Calculated properties

| Crystal | Space group | Method | Remark | Ratio of bulk modulus to shear modulus | P-wave velocity VP [km/s] | Transverse elastic wave velocity vt [km/s] | Average speed of sound [km/s] | Debye temperature θD [K] | κ_min [W/mK] |
|---|---|---|---|---|---|---|---|---|---|
| orthorhombic Ni3Y4Si | Pmm2, No. 25 | r2SCAN | metallic, and in good metals electrons carry most of the heat | 3.19 | 4.51 | 2.12 | 2.38 | 258 | 0.64 |
| Hf2In3 | P4/m | r2SCAN | metallic, and in good metals electrons carry most of the heat | 1.81 | 4.00 | 2.26 | 2.51 | 268 | 0.61 |
| orthorhombic ZnSrOS | Pnma, No. 62 | r2SCAN | - | 2.02 | 5.06 | 2.76 | 3.08 | 341 | 0.81 |
| rhombohedral ordered Sr2Ge0.5Si0.5 | R-3m, No. 166 | r2SCAN | - | 1.56 | 4.10 | 2.41 | 2.67 | 238 | 0.45 |